Computed values

Task: estimate the DFT (r2SCAN) result for GaAl3BP5 (R3m) (+1% (10-10) biaxial strain, out-of-plane dimension fixed).
Answer: ⟨d_NN⟩ 2.255 angstrom, minimum first-shell distance around B 1.982 angstrom and longest B bond length in the first coordination shell 1.982 angstrom

Q: What does SevenNet-l3i5 (machine-learned potential) give for Hf3Sc3Ru4Ir2 (P4/mmm)?
A: The volume per atom is 16.9 Å3/atom.

Q: What does DFT (r2SCAN) give for Ni6BBi2 (Fm-3m) (uniaxial strain ∥ [110]: +0.5%)?
A: The density of electronic states g(E) within roughly 0.2 eV on either side of the Fermi level is 0.787 states/eV per atom, the strain energy is 0.020 meV atom⁻¹ and the uniaxial stress (tension positive) is 0.200 GPa.

Q: What does evGW0@r2SCAN give for KSbI4 (C2/m) ((100) plane strained biaxially by +0.75%)?
A: The calculated E_g^dir is 2.938 eV.

Q: What does LDA+U give for CuNCO (Cm)?
A: The electron effective mass m* is 1.56 mₑ.

Q: What does DFT-PBEsol give for K2SrZn2Se3S (P1) (P1 site ordering, fraction of unlike pairs = 44%) (remark: doubtful: it relaxed to a cell whose proportions differ from the given one's by over 8%)?
A: The volume per atom is 27.0 Å3/atom.

Q: What does PET-MAD-S 1.6 (machine-learned potential) give for Sr3Li2Zn2As4 (P-3m1)?
A: The elastic constant C44 is 28.07 GPa, the polycrystalline Poisson's ratio ν (Hill average) is 0.221, the polycrystalline longitudinal sound velocity is 4.472 km s⁻¹, the transverse acoustic velocity v_T in polycrystalline form is 2.677 km s⁻¹ and the Debye temperature Θ_D from the average sound velocity is 309.4 K.

Q: What does DFT (r2SCAN) give for MgPb3Se2Te2 (R3m)?
A: The volume per atom is 29.9 Å3/atom.

Task: estimate the r2SCAN+D4 result for KGaOS (Pmm2) (on the lattice of KGaOSe).
Answer: density of electronic states g(E) within roughly 0.2 eV on either side of the Fermi level 0.079 states/eV per atom

Task: estimate the SCAN+rVV10 result for Co2Ag3Al3 (P4/mmm).
Answer: density of electronic states g(E) within roughly 0.2 eV on either side of the Fermi level 0.340 states/eV per atom, degree of spin polarisation around E_F -13.52 % and maximum site-projected spin moment 1.246 μB

Task: estimate the TM result for Hf3Pd2Al3 (P-62m) (remark: doubtful: it includes the strain energy of another functional's geometry).
Answer: formation enthalpy -0.51 eV/atom

Q: What does DFT (LDA) give for SnTe2 (P63mc)?
A: The density of electronic states g(E) within roughly 0.2 eV on either side of the Fermi level is 0.508 states/eV per atom.

Q: What does hybrid DFT (HSE06) give for Ba2Cu2Cd2Te5 (P1) (1.5 GPa)?
A: The calculated E_g^dir is 1.815 eV and the directionally averaged hole effective mass (harmonic mean) is 0.369 mₑ.

Task: estimate the hybrid DFT (HSE06) result for AuSnAs (C2).
Answer: calculated E_g^dir 0.846 eV

Q: What does SevenNet-l3i5 (machine-learned potential) give for molybdenum dioxide (Pa-3) ([001], [110] shear strain component = +3.6%)?
A: The strain energy is 3.585 meV atom⁻¹ and the shear stress is 2.858 GPa.

Task: estimate the PET-OMat-S (machine-learned potential) result for WCoRu3 (Cm) (remark: without LO-TO splitting).
Answer: highest phonon wavenumber at q = 0 (without LO–TO splitting) 213 cm-1

Task: estimate the optPBE-vdW result for Ti4C3Bi (R-3m).
Answer: calculated VBM–CBM gap 0.00 eV

Task: estimate the DFT (r2SCAN) result for ScCu4Cd (F-43m).
Answer: volume per atom 14.2 Å3/atom

Q: What does DFT-PBEsol give for HgPb3Se2Te2 (Cmmm) ((010) plane strained biaxially by +1.2%)?
A: The half-trace of the in-plane stress tensor (compression negative) is 1.510 GPa.

Q: What does DFT-PBEsol give for MnPdPtNi (Pmmm)?
A: The volume per atom is 13.2 Å3/atom.

Q: What does DFT (r2SCAN) give for CV2 (Pbcn) (+2% strain along [100], no Poisson relaxation)?
A: The density of electronic states g(E) within roughly 0.4 eV on either side of the Fermi level is 0.611 states/eV per atom, the strain energy is 5.667 meV atom⁻¹ and the uniaxial stress (tension positive) is 8.280 GPa.

Q: What does PET-OMat-S (machine-learned potential) give for Heusler HfCo2Sn (Fm-3m)?
A: The formation enthalpy is -0.39 eV/atom.

Q: What does DFT-PBEsol give for Ti2V2Si2C (Cm) (at 9 GPa)?
A: The density of electronic states g(E) within roughly 0.2 eV on either side of the Fermi level is 0.640 states/eV per atom.

Q: What does DFT (LDA) give for HfRhPtZn (I-4m2)?
A: The density of electronic states g(E) within roughly 0.2 eV on either side of the Fermi level is 0.282 states/eV per atom and the mean Fermi speed is 7.335 10⁵ m/s.